First-principles data

| crystal | symmetry | case | theory | result |
|---|---|---|---|---|
| Sr3Ge2N2 (100) surface | #11 | top layer Ge, then Sr | r²SCAN | outer atoms move out from slab middle (Ge) -0.07 Å |
| KPO2NH (10-11) surface | #148 | top layer O (out of O2N), then H, PNH, ON (out of O2N) and O | r²SCAN | outer atoms move out from slab middle (O) -0.14 Å |
| C16H12CoN6S2 (110) surface | #15 | top layer S, then H and CH2 | r2SCAN+rVV10 | outer atoms move out from slab middle (S) -0.05 Å |
| Ca13Rh2 intermetallic | #2 | (132) facet, top layer Ca13Rh2, then Ca13Rh2 | r²SCAN | outer atoms move out from slab middle (Rh) -0.22 Å |